Computed values

Within r²SCAN, ZnPo(110) (F-43m) (6.7 Å film) is found to have a surface energy γ of 0.26 J m⁻². The (001) facet of MgZr₃ intermetallic (Pmmn) (11.0 Å film) was studied in HSE (remark: doubtful: it includes the strain energy of another functional's geometry), where its surface energy γ equals 1.41 J m⁻². Within HSE, the (100) facet of La₂Ni₂Ga intermetallic (P4/mbm) (10.8 Å film) (remark: doubtful: it includes the strain energy of another functional's geometry) is found to have a surface energy γ of 1.12 J m⁻². Within HSE, InGa₄AsSb₄(100) (Imm2) (8.7 Å film) is found to have a surface energy γ of 0.52 J m⁻². The (110) facet of Y₄RuCu₃ intermetallic (P4/mmm) (12.0 Å film) was studied in HSE (remark: doubtful: it includes the strain energy of another functional's geometry), where its surface energy γ equals 1.26 J m⁻². The (100) facet of strontium copper silicide SrCu₂Si₂ (I4/mmm) (4.1 Å film) was studied in r²SCAN, where its surface energy γ equals 1.10 J m⁻². Within PET-MAD-S 1.6 (machine-learned potential), the (001) facet of yttrium aluminum selenide Y₃AlSe₂ (Immm) (12.7 Å film) is found to have a surface energy γ of 1.01 J m⁻². The (110) surface of B2PAs (I-42d) (6.6 Å film) was studied in GGA-PBEsol, where its surface energy γ equals 1.92 J m⁻². Within HSE, the (11-20) surface of Ba3Ca (P-6m2) (8.4 Å film) (remark: doubtful: it includes the strain energy of another functional's geometry) is found to have a surface energy γ of 0.29 J m⁻². The (100) surface of LaCuCoP2 (I-4m2) (7.9 Å film) was studied in r²SCAN, where its surface energy γ equals 1.17 J m⁻². Within GGA-PBEsol, La₅PAs₄(010) (Immm) (9.1 Å film) is found to have a surface energy γ of 0.66 J m⁻². The (010) facet of PtNiCu₂Al₆ intermetallic (Cm) (4.1 Å film) was studied in DFT-LDA (remark: doubtful: it includes the strain energy of another functional's geometry), where its surface energy γ equals 1.73 J m⁻². Within WC, the (101) facet of Sc₄Zr₅ intermetallic (I4/mmm) (8.1 Å film) (remark: doubtful: it includes the strain energy of another functional's geometry) is found to have a surface energy γ of 1.63 J m⁻². Within SevenNet-l3i5 (machine-learned potential), L12 NbRh₃(111) (11.1 Å film) is found to have a surface energy γ of 1.69 J m⁻². The (10-10) facet of yttrium hafnium nitride Y₂HfN₃ (P-3m1) (8.6 Å film) was studied in r²SCAN, where its surface energy γ equals 2.33 J m⁻². The (001) surface of TaSi (P213) (10.0 Å film) was studied in HSE (remark: doubtful: it includes the strain energy of another functional's geometry), where its surface energy γ equals 2.44 J m⁻².